r²SCAN on r²SCAN+rVV10 geometries predicts that intact adsorbed W(CO)6 on bare (-111) surface of monoclinic HfO2 (coverage 0.76 × 10¹⁴ cm⁻²) has an adsorbate-induced vacuum level shift relative to the adsorbate-free surface of 0.37 eV.
r²SCAN on r²SCAN+rVV10 geometries gives the adsorbed product of the step O-Si(OEt)3* → O-SiH(OEt)2* + MeCH=O (earlier: Si(OEt)4 binds at O-H and loses OEt as EtOH) on (101) face of alpha-cristobalite SiO2 carrying 4.9 hydroxyls per square nanometre as single silanols (coverage 0.61 × 10¹⁴ cm⁻²) (remark: the product may have lower forms) an adsorbate-induced vacuum level shift relative to the adsorbate-free surface of -0.57 eV.